Compound, System, Method, Remark, Mean I-Si ICOHP (added I bonded to 1 Si) [eV], Mean I-Si bond order ICOBI (added I bonded to 1 Si)
"I adsorbed on clean Si(111)-2×2 (adatom and rest-atom structure), 5.2 atoms/nm²", "periodic surface cell, 1.53 nm² in area", r2SCAN+rVV10, "a rebuilt layer, which a real surface needn't reach; from a provisional projection", -5.15, 0.92